W2MoS3Se3, two-dimensional (2D) nanosheet, +3.6% uniaxial strain in its plane, at right angles to a shortest lattice vector / BLYP (remark: doubtful) / valence band maximum below the vacuum level: 5.1 eV
PtSe2 (platinum diselenide), two-dimensional (2D) nanosheet / hybrid DFT (HSE06) / valence band maximum below the vacuum level: 6.2 eV
W2MoS5Se, two-dimensional (2D) nanosheet / DFT (LDA) (remark: doubtful) / valence band maximum below the vacuum level: 6.1 eV
CdTeMoO6, two-dimensional (2D) nanosheet, -3% uniaxial strain in its plane, at right angles to a shortest lattice vector / DFT (LDA) / valence band maximum below the vacuum level: 8.2 eV